First-principles data

full-Heusler Fe2MnGe by HSE (remark: doubtful; without LO-TO splitting) -> highest-frequency Γ mode without LO–TO splitting 450 cm^-1
MoPb3O6 (space group R-3), on the lattice of Ca3MoO6 by GGA-PBEsol (remark: without LO-TO splitting) -> highest-frequency Γ mode without LO–TO splitting 766 cm^-1
VTa2 (space group P4/nmm) by HSE (remark: without LO-TO splitting) -> highest-frequency Γ mode without LO–TO splitting 248 cm^-1
AgKF2 (space group P63/mmc), +3% biaxial strain in the (11-20) plane by r2SCAN+D3(BJ) (remark: without LO-TO splitting) -> highest-frequency Γ mode without LO–TO splitting 351 cm^-1
Bi2SrBaO2Te3 (space group Cm) by r²SCAN (remark: without LO-TO splitting) -> highest-frequency Γ mode without LO–TO splitting 511 cm^-1
Te2Se (space group P63mc), at 6 GPa by rVV10 (remark: without LO-TO splitting) -> highest-frequency Γ mode without LO–TO splitting 199 cm^-1
AlScN2 (space group R-3m) by GGA-PBEsol (remark: without LO-TO splitting) -> highest-frequency Γ mode without LO–TO splitting 681 cm^-1
AsOF (space group Pna21) by HSE06+D3(BJ) (remark: without LO-TO splitting) -> highest-frequency Γ mode without LO–TO splitting 834 cm^-1
La2InSn (space group P4/mmm), on the lattice of La2InGa by r²SCAN (remark: without LO-TO splitting) -> highest-frequency Γ mode without LO–TO splitting 125 cm^-1
Bi2SrO4 (space group C2/m), +2% uniaxial strain along [001] by r2SCAN+D3(BJ) (remark: without LO-TO splitting) -> highest-frequency Γ mode without LO–TO splitting 681 cm^-1
cubic tungsten(VI) oxide, +2.4% biaxial strain in the (111) plane by PBEsol+SOC (remark: without LO-TO splitting) -> highest-frequency Γ mode without LO–TO splitting 568 cm^-1
In7NP6 (space group I-4m2) by PET-OMAD-S (machine-learned potential) (remark: without LO-TO splitting) -> highest-frequency Γ mode without LO–TO splitting 402 cm^-1